Crystal; Symmetry; Case; Method; Calculated absorber band gap in the cell [eV]
Be8Ge8BiAs3P12; C2; light: sun, lifetime: 1, gap: HSE06, bands: semilocal; HSE06, with r2SCAN's spin-orbit correction; 1.05